Computed values

An O atom (in C4H13N2O3Si; bonded to O and C) of the adsorbed product of the step O-SiH(NMe2)2* + O3 → O-SiH(NMe2)(NMeCH2-OOOH)* (earlier: SiH(NMe2)3 binds at O-H and loses NMe2 as HNMe2) on α-cristobalite SiO2(101) with 4.9 single silanols per nm² (coverage 0.61 per nm²) was studied in PBEsol ΔSCF on r2SCAN+rVV10 geometries (remark: its lab check passed, but had no case like this; the product may have lower forms; less sure, as electrons probably drifted into a level that the hole pulls down), where its O 1s binding energy (referenced to the vacuum level of the adsorbate-free surface, calibrated to one measured line) equals 538.90 eV and its O 1s core-level shift with respect to the substrate line equals 0.96 eV.
An O atom (in C4H11O3Si; bonded to C and Si, and to Hf of the surface; one of 2 alike) of the adsorbed product of the step O-Si(OEt)3* + H2O → O-Si(OH)(OEt)2* + EtOH (earlier: Si(OEt)4 binds at O-H and loses OEt as EtOH) on (-111)-oriented monoclinic HfO2 after surface hydroxylation (2.3 × 10¹⁴ terminal and 2.3 × 10¹⁴ bridging OH groups/cm²) (at a coverage of 0.76/nm²) was studied in HSE06 ΔSCF on r2SCAN+rVV10 geometries (remark: its lab check passed, but had no case like this; the product may have lower forms), where its O 1s binding energy (referenced to the vacuum level of the adsorbate-free surface, calibrated to one measured line) equals 537.24 eV and its O 1s core-level shift with respect to the substrate line equals 2.05 eV.
A surface O atom (bonded to 2 Zr, and to Zr of the adsorbate; 0.3 Å below the adsorbate-free surface's top heavy atom) beside the adsorbed product of the step O-H* + O-Zr(C5H5)(NMe2)2* → (O)2Zr(C5H5)(NMe2)* + HNMe2 (earlier: ZrCp(NMe2)3 binds at O-H and loses NMe2 as HNMe2) on hydroxylated (-111) surface of monoclinic ZrO2 with 4.5 bridging OH groups per nm² (at a coverage of 0.75/nm²) was studied in HSE06 ΔSCF on r2SCAN+rVV10 geometries (remark: its lab check passed, but had no case like this; the product may have lower forms), where its O 1s binding energy (referenced to the vacuum level of the adsorbate-free surface, calibrated to one measured line) equals 534.48 eV and its O 1s core-level shift with respect to the substrate line equals -0.15 eV.
Within r2SCAN ΔSCF on r2SCAN+rVV10 geometries, an O atom (bonded to C, and to Al of the surface) of intact adsorbed acetic acid on bare a-Al2O3 surface (at a coverage of 0.90/nm²) (remark: one small patch, and a learned potential made the glass; at best metastable, as a reacted form is lower) is found to have an O 1s binding energy (referenced to the vacuum level of the adsorbate-free surface, calibrated to one measured line) of 539.41 eV, an O 1s core-level shift with respect to the substrate line of 2.53 eV, an O 1s CLS in the initial-state approximation, relative to the substrate peak of 2.06 eV and an O 1s XPS shift due to final-state effects, measured from the substrate's own peak of 0.47 eV.
Within r2SCAN ΔSCF on r2SCAN+rVV10 geometries, a surface O atom (bonded to 2 Ga, and to Mo of the adsorbate; 0.2 Å below the adsorbate-free surface's top heavy atom) beside reacted MoF6 (split into F4Mo (on Ga and O) and 2 × F (on Ga)) on bare β-Ga2O3(010) (coverage 0.73 per nm²) (remark: its lab check passed, but had no case like this; the surface is metastable, as it has a lower form; other products may be lower; less sure, as electrons probably drifted into a level that the hole pulls down) is found to have an O 1s binding energy (referenced to the vacuum level of the adsorbate-free surface, calibrated to one measured line) of 537.71 eV, an O 1s core-level shift with respect to the substrate line of 1.37 eV and an O 1s XPS shift due to final-state effects, measured from the substrate's own peak of -0.44 eV.